compound; space group; system; functional; remark; result
α-PbO₂; -; [001] axis strained uniaxially by -1.6%; PBEsol; -; "E(ε) − E(0) 1.559 meV/atom; uniaxial stress σ (positive in tension) -2.001 GPa"
zinc-blende SiGe; F-43m; -2.4% uniaxial strain along [001]; Tersoff (force field); -; "E(ε) − E(0) 4.150 meV/atom; uniaxial stress σ (positive in tension) -2.559 GPa"
CsAs₄N₃O₆; P6/mmm, #191; +1.8% [11̄00]/[112̄0] shear strain; PET-OMat-S (machine-learned potential); -; "E(ε) − E(0) 0.624 meV/atom; shear stress σs 0.573 GPa"
Ag₃CuBa₂O₄; C2/m, #12; (001) in-plane biaxial strain of +2.4%, no out-of-plane cell relaxation; r²SCAN; -; "E(ε) − E(0) 9.573 meV/atom; average in-plane stress (tensile positive) 3.608 GPa"
Nb₂Se₃; P2₁/m, #11; +1.2% (100) biaxial strain; MACE-MPA-0 (machine-learned potential); -; "E(ε) − E(0) 2.421 meV/atom; average in-plane stress (tensile positive) 1.516 GPa"
FeCo; C2/m, #12; +3% (001) biaxial strain; PET-OMat-S (machine-learned potential); -; "E(ε) − E(0) -0.286 meV/atom; average in-plane stress (tensile positive) 0.441 GPa"
SnPb₇S₆Se₂; P2/m, #10; (100) in-plane biaxial strain of +3%, no out-of-plane cell relaxation; MACE-MPA-0 (machine-learned potential); -; "E(ε) − E(0) 16.52 meV/atom; average in-plane stress (tensile positive) 2.940 GPa"
MgB₄; Pnma, #62; +3.6% (001) biaxial strain; r²SCAN; -; "E(ε) − E(0) 21.36 meV/atom; average in-plane stress (tensile positive) 10.50 GPa"
AlCu₃Ag₄; I4/mmm, #139; [001] axis strained uniaxially by +2.4%; EAM (force field); -; "E(ε) − E(0) 1.499 meV/atom; uniaxial stress σ (positive in tension) 1.362 GPa"
BiLuSr₂O₆; C2/m, #12; (010) in-plane biaxial strain of +1.6%, no out-of-plane cell relaxation; PBEsol; -; "E(ε) − E(0) 6.688 meV/atom; average in-plane stress (tensile positive) 4.802 GPa"
CH₃N₃O₂S; P1̄, #2; uniaxially strained by +3% along [001], zero transverse strain; r²SCAN+D3(BJ); -; "E(ε) − E(0) 0.537 meV/atom; uniaxial stress σ (positive in tension) 0.488 GPa"
Ca₃SiO; Imma, #74; [100] axis strained uniaxially by -2%; PBEsol; -; "E(ε) − E(0) 3.400 meV/atom; uniaxial stress σ (positive in tension) -2.610 GPa"
Ni₃P₂; P4̄m2, #115; uniaxially strained by +3% along [100], zero transverse strain; SevenNet-l3i5 (machine-learned potential); -; "E(ε) − E(0) 6.575 meV/atom; uniaxial stress σ (positive in tension) 5.593 GPa"
Al₃Pt₂; P3̄m1, #164; [0001] axis strained uniaxially by -1.2%; MEAM (force field); -; "E(ε) − E(0) 1.859 meV/atom; uniaxial stress σ (positive in tension) -3.125 GPa"
CoPt2; I4/mmm; +1% biaxial strain in the (001) plane; MEAM (force field); -; "E(ε) − E(0) 2.403 meV/atom; average in-plane stress (tensile positive) 2.678 GPa"
In2Ga2GeO8; C2/m; -1% biaxial strain in the (001) plane; r²SCAN; -; "E(ε) − E(0) 2.382 meV/atom; average in-plane stress (tensile positive) -2.763 GPa"
Cr₂BaO₅; Pmmn, #59; uniaxially strained by +4.5% along [001], zero transverse strain; MACE-MPA-0 (machine-learned potential); doubtful: this method may have relaxed the cell to another structure than the given one; "E(ε) − E(0) 7.016 meV/atom; uniaxial stress σ (positive in tension) 3.065 GPa"
MgCd₃S₂Se₂; Cmmm, #65; uniaxially strained by +1% along [010], zero transverse strain; SOGGA11; -; "E(ε) − E(0) 0.513 meV/atom; uniaxial stress σ (positive in tension) 1.356 GPa"
PdNbSi; Pnma, #62; [100] axis strained uniaxially by -1%; PET-MAD-S 1.6 (machine-learned potential); -; "E(ε) − E(0) 0.771 meV/atom; uniaxial stress σ (positive in tension) -1.631 GPa"
Al₂ZnCu₃; Imma, #74; (001) in-plane biaxial strain of -3.6%, no out-of-plane cell relaxation; MACE-MPA-0 (machine-learned potential); -; "E(ε) − E(0) 34.70 meV/atom; average in-plane stress (tensile positive) -13.31 GPa"
orthorhombic AlYO₃; -; +1% (001) biaxial strain; PET-MAD-S 1.6 (machine-learned potential); -; "E(ε) − E(0) 2.307 meV/atom; average in-plane stress (tensile positive) 3.575 GPa"
PtCo₄Fe₅; P4/mmm, #123; [001] axis strained uniaxially by +3.6%; PET-OMat-S (machine-learned potential); -; "E(ε) − E(0) 5.246 meV/atom; uniaxial stress σ (positive in tension) 4.006 GPa"
Pb₅S₂Se₂Te; C2/m, #12; uniaxially strained by -2.25% along [010], zero transverse strain; r²SCAN; -; "E(ε) − E(0) 6.440 meV/atom; uniaxial stress σ (positive in tension) -3.211 GPa"
Nb₄Ti₂ZrHfGe₄; Amm2, #38; uniaxially strained by +2% along [100], zero transverse strain; MACE-MPA-0 (machine-learned potential); -; "E(ε) − E(0) 6.204 meV/atom; uniaxial stress σ (positive in tension) 5.371 GPa"
La3Y2LuO9; P3m1; -0.75% biaxial strain in the (10-10) plane; r²SCAN; -; "E(ε) − E(0) 0.527 meV/atom; average in-plane stress (tensile positive) -0.719 GPa"
NaHSe; P21/m; +1.5% shear strain between [001] and [010]; r²SCAN; -; "E(ε) − E(0) 0.084 meV/atom; shear stress σs 0.100 GPa"
GaAlZn₄O₇; P6₃/mmc, #194; -1.5% (0001) biaxial strain; CHGNet 0.3.0+D3(BJ) (machine-learned potential); -; "E(ε) − E(0) 4.857 meV/atom; average in-plane stress (tensile positive) -4.788 GPa"
PbTi₅; Cmmm, #65; +1% (001) biaxial strain; EAM (force field); doubtful: it relaxed to a cell whose proportions differ from the given one's by over 8%; "E(ε) − E(0) 0.861 meV/atom; average in-plane stress (tensile positive) 0.640 GPa"
Al₂In₃P₂Sb₃; R3m, #160; [11̄00] axis strained uniaxially by +1.2%; r²SCAN; -; "E(ε) − E(0) 1.013 meV/atom; uniaxial stress σ (positive in tension) 0.954 GPa"
MoTa₇; P4/mmm, #123; +2% (001) biaxial strain; r²SCAN; doubtful; E(ε) − E(0) 9.886 meV/atom
In₂Zn₂S₅; R3m, #160; -2.25% (112̄0) biaxial strain; rev-vdW-DF2; -; "E(ε) − E(0) 6.919 meV/atom; average in-plane stress (tensile positive) -2.079 GPa"
C₃H₁₂AlN; R3m, #160; +1.2% (112̄0) biaxial strain; r²SCAN+D3(BJ); -; "E(ε) − E(0) 0.101 meV/atom; average in-plane stress (tensile positive) 0.120 GPa"